First-principles data

- wurtzite gallium nitride, Mn_Ga-Li_Ga, charge +1, spin 1/2, about Cs symmetry, nucleus: Ga with 4 N at 1.93 to 1.95 Å, 5.19 Å from the atom with the most spin: DD-PBE0 on HSE06 geometries (remark: the ground state is unsure; may not be the lowest state of this charge; may be spin-contaminated) ⁶⁹Ga quadrupole coupling constant 12.0 MHz, site spin magnetisation (Voronoi-cell integration) 0.004 electrons